r²SCAN predicts that Ca5Nb4O15 (P-3m1, trigonal) has an energy separation ΔE to the next valence band of 0.00 eV.